Calculated properties

r²SCAN predicts that ZrHfCS (space group P-3m1) has a width of the hyperbolic region of 0.00 eV and an average interband ε₂ between 800 and 2500 nm of 34.